| formula | space group | method | remark | result |
|---|---|---|---|---|
| Hf2Pb3O10 | Pbcn | r²SCAN | no self-trapped carrier was found | electron self-trapping energy 0.00 eV |
| Cu3ZnInSnO6 | C2 | r²SCAN | no self-trapped carrier was found | electron self-trapping energy 0.00 eV |
| Sn3GeP4O16 | P2_1 | r²SCAN | - | electron self-trapping energy 1.37 eV; energy of the self-trapped electron level below the conduction band edge 3.13 eV; depth of the small electron polaron state localised on tin 3.13 eV |
| TaLaBa2O6 | P2_1/c | r²SCAN | - | electron self-trapping energy 0.14 eV; energy of the self-trapped electron level below the conduction band edge 0.79 eV; depth of the small electron polaron state localised on tantalum 0.79 eV |